Q: What does HSEsol give for a (100)-oriented surface of ramsdellite manganese(IV) oxide (d_slab = 18.1 Å) (remark: not the ground state)?
A: The largest local magnetic moment (spin contribution) is 2.583 μ_B.

Task: estimate the DFT-PBEsol result for ScInN2 (space group #123).
Answer: unit cell dimension a 3.220 Å, c-axis lattice parameter 4.607 Å, ρ 6.529 g cm⁻³, mean nearest-neighbor separation 2.277 Å and minimum nearest-neighbour distance 2.277 Å